With DFT-PBEsol, we obtain for rhombohedral GeSi3 (R3m) (uniaxial strain ε = -1.2% along [0001]) an orientationally averaged effective hole mass (harmonic average) of 0.206 m_0, an E_strained − E_unstrained of 1.631 meV per atom and an applied uniaxial stress (σ > 0 for tension) of -2.056 GPa.

Calculations on trigonal AgNa2I3 (P-3m1) with DFT (r2SCAN) yield an orientationally averaged effective hole mass (harmonic average) of 0.958 m_0.

With BLYP, we obtain for Ti2CO2 (I-4m2) an atomic volume of 14.4 A^3/atom.

Calculations on Nd2TiAlO6 (P4/mmm) with MACE-MPA-0 (machine-learned potential) (remark: not the ground state) yield an E_form of -3.28 eV/atom.

Calculations on Mg2TiGeO6 (R3) with DFT-PBEsol yield an orientationally averaged effective hole mass (harmonic average) of 1.541 m_0, a Hill-averaged shear modulus G_H of 90.08 GPa, an isotropic Young's modulus in the Voigt–Reuss–Hill (VRH) scheme of 230.8 GPa, an elastic constant C11 of 333.7 GPa and an elastic constant C12 of 144.1 GPa.

Calculations on cubic PbCdLi2 (Fm-3m) (at the lattice parameters of Li2MgPb) with DFT (r2SCAN) yield a DOS within ~0.2 eV of E_F of 0.318 states/eV per atom and an average electron speed at the Fermi level of 10.48 10⁵ m/s.

Calculations on rhombohedral Sn2AlCuO6 (R3) with AM05 (remark: doubtful: it includes the strain energy of another functional's geometry) yield an E_form of -1.60 eV/atom.

Calculations on hexagonal MoW5N6 (P-6m2) with PET-OMat-S (machine-learned potential) yield an elastic constant C44 of 86.88 GPa, a Poisson's ratio (Voigt–Reuss–Hill average) of 0.335, an aggregate compressional wave velocity V_P of 6.064 km/s, a polycrystalline transverse sound velocity of 3.022 km/s and a Debye temperature derived from elastic moduli of 463.5 K.

With DFT (r2SCAN), we obtain for tetragonal Ca4AsBiO (I4mm) an electron effective mass m* of 0.27 m_0.

Calculations on monoclinic Ni2Pt2GeSi3 (Pm) with SevenNet-0 (machine-learned potential) yield a bulk modulus K of 165 GPa.

Calculations on orthorhombic AlGa2As3 (Imm2) (uniaxial strain ε = -0.8% along [010]) with DFT-PBEsol (remark: without LO-TO splitting) yield a highest-frequency Γ mode without LO–TO splitting of 358 cm-1.

Calculations on monoclinic NiFe4 (C2/m) with DFT (r2SCAN) yield a calculated energy band gap of 0.00 eV.